{"compound": "Na2 S4 W3", "space_group": "R-3, rhombohedral", "method": "hybrid DFT (HSE06)", "calculated direct band gap [eV]": 2.37, "calculated E_g^SOC [eV]": 2.18}
{"compound": "Ba1 K1 O6 Sb1 Zr1", "space_group": "P4/nmm, tetragonal", "method": "DFT (r2SCAN)", "density [g/cm³]": 5.87, "decomposition energy (negative if stable) [meV atom⁻¹]": -39, "cohesive energy E_c [eV/atom]": 5.55}
{"compound": "Pb4ZrTi3O12 (PZT 25/75)", "space_group": "I4mm, tetragonal", "method": "r2SCANh", "calculated E_gap [eV]": 3.18}
{"compound": "Heusler Ru2TaGa", "space_group": "Fm-3m", "method": "r2SCAN+rVV10", "total magnetic moment per atom [μB per atom]": 0.00}
{"compound": "Ag1 Al2 Cu1 S4", "space_group": "I-4, tetragonal", "method": "DFT (r2SCAN)", "bulk elastic modulus [GPa]": 79}
{"compound": "C3 V3 W1", "space_group": "I-43m, cubic", "method": "DFT (r2SCAN)", "modulus of rigidity (G) [GPa]": 181, "Young's modulus of elasticity [GPa]": 444}
{"compound": "Hf2 Rb1 Sc1 Te6", "space_group": "P-31m, trigonal", "method": "r2SCAN+rVV10", "modulus of rigidity (G) [GPa]": 12, "Young's modulus of elasticity [GPa]": 30}
{"compound": "Au4 Eu1 Mg2", "space_group": "I4/mmm, tetragonal", "method": "DFT (r2SCAN)", "modulus of rigidity (G) [GPa]": 31, "Young's modulus of elasticity [GPa]": 82}